Calculated properties

Formula	Symmetry	Theory	Remark	Result
bilayer LiSbO2	-	r2SCAN+rVV10	-	separation energy per unit area 0.274 J m-2; interfacial shear stiffness 7.18 GPa/nm; vertical gap between the layers' outermost atomic centres 3.47 Å
Bi₄Si₃O₁₂(110) [I-43d]/SiC(110) [F-43m] interface	-	r2SCAN+rVV10	-	work of separation per unit area 1.84 J m-2; minimum distance across the interface d_min 1.67 Å; interface dipole potential -1.66 eV
ZrC(100) [Fm-3m]/LiI(100) [Fm-3m] interface	-	r2SCAN+rVV10	this method failed a lab check: work of separation	work of separation per unit area 0.408 J m-2
Ba₃P₂O₈(0001) [R-3m] covered by MoP(0001) [P-6m2]	-	r2SCAN+rVV10 with HSE06 band edges	this method failed a lab check: a barrier's change between two metals on one substrate	n-type SBH 2.16 eV; p-type SBH 4.90 eV
junction between Sr₀.₅Ca₀.₅Hf₀.₅Sn₀.₅O₃ and SrZrO₃, strained to SrZrO₃ (001)	-	a dielectric-dependent hybrid + spin-orbit coupling	this method failed a lab check: barrier for electrons	electron barrier from Sr₀.₅Ca₀.₅Hf₀.₅Sn₀.₅O₃ into SrZrO₃ -0.353 eV
LaCuOSe(102) [P4/nmm]/BaSnO₃(110) [Pm-3m] junction	-	r2SCAN+rVV10 with HSE06 band edges	-	hole barrier from LaCuOSe into BaSnO₃ 2.68 eV; electron barrier from BaSnO₃ into LaCuOSe 2.72 eV
F-43m AlP(110) on P42/mnm NiF2(110), fit 2	-	r2SCAN+rVV10 with HSE06 band edges	-	hole barrier from AlP into NiF₂ 2.69 eV; electron barrier from NiF₂ into AlP -1.04 eV
Li(110) [Im-3m]/SrHg(110) [Pm-3m] interface	-	r2SCAN+rVV10	-	work of separation per unit area 1.10 J m-2; minimum distance across the interface d_min 2.81 Å; Φ(Li) − Φ(SrHg) 0.411 eV
GaSe(0001) [P-6m2]/Er₂O₂Se(0001) [P-3m1] interface, lattice match 2	-	r2SCAN+rVV10	-	work of separation per unit area 0.295 J m-2; minimum distance across the interface d_min 3.17 Å; interface dipole potential -0.120 eV
I-42d CuAlTe2(103) on R-3m NiBr2(0001), fit 2	-	r2SCAN+rVV10 with HSE06 band edges	-	hole barrier from CuAlTe₂ into NiBr₂ 1.42 eV; electron barrier from NiBr₂ into CuAlTe₂ 0.247 eV
Sb₂S₃(100) [Pnma]/GdGaO₃(001) [Pnma] junction	-	r2SCAN+rVV10 with HSE06 band edges	4f levels left out	hole barrier from Sb₂S₃ into GdGaO₃ 1.80 eV; electron barrier from GdGaO₃ into Sb₂S₃ -2.24 eV
tetragonal LiCu₃	I4/mmm	r2SCAN	-	volume 11.6 Å³ per atom